Calculated properties

| Compound | Symmetry | Functional | Remark | BeZnTe2–BeZnSe2 mixing energy (Pmc21 endmembers as reference) [meV/atom] |
|---|---|---|---|---|
| BeZnTeSe | Pmc2_1, No. 26 | HSE06 | doubtful: it includes the strain energy of another functional's geometry | 42.31 |